DFT results

Q: What does ωB97X-D3(BJ) give for vapor-phase SiH₂ insertion into a bond of WBr₅ producing W(SiH₂Br)Br₄?
A: The first reactant's reacting W–Br bond length is 2.39 Å, the W-Br Mayer BO (reacting bond, reactant 1) is 1.20 and the atomic charge of W in the first reactant from Hirshfeld population analysis is 0.39 e.